{"formula": "In dangling bond (backed by two P and one O) with added H near the interface of Al2O3 on In-terminated InP(001)", "case": "depth 0.4 Å in InP from interface 1, upper cation-terminated InP(001)/Al2O3 interface", "xc": "DFT-HSE06", "remark": "one site in one model; includes a wider rearrangement of the stack; a lower structure may be missing; not checked against measurements", "binding energy (positive if bound) relative to interstitial H 9.1 Å into the InP (Fermi level at the VBM of InP) [eV]": -0.66, "binding energy (positive if bound) relative to interstitial H 9.1 Å into the InP (Fermi level at mid-gap of InP) [eV]": 0.66}